Simulation summary

HSEsol gives Sn2Ag (Fm-3m, No. 225) ((111) biaxial strain, ε = -0.8%) a calculated band gap of 0.00 eV.
PBEsol predicts that Hf3Ru6InGa2 (Immm) has a density of states within about 0.4 eV of the Fermi level of 0.883 states/eV per atom, a shear modulus (Hill average) of 85.09 GPa, a Young's modulus (Hill average) of 225.1 GPa, a highest zone-centre vibration of the computed cell of 221.1 cm⁻¹, an energy of mixing from HfRu2In and HfRu2Ga in the Fm-3m structure of 6.970 meV/atom and a Poisson's ratio (Hill average) of 0.323.